Calculated properties

crystal & space group & case & theory & surface energy averaged over both terminations [J/m^2] & mean surface stress (fxx + fyy)/2 (tension positive) [N/m] \\
\hline
MnPt2Cu & P4/mmm & (001) surface, ending in MnCu over 2 Pt and, on the other side, ending in 2 Pt over MnCu & r²SCAN & 2.07 & 1.8 \\
LaMgCu2 & P63/mmc & (10-10) surface, ending in 2 Mg over LaCu2 and, on the other side, ending in LaCu2 over LaCu2 & r²SCAN & 1.11 & 1.4 \\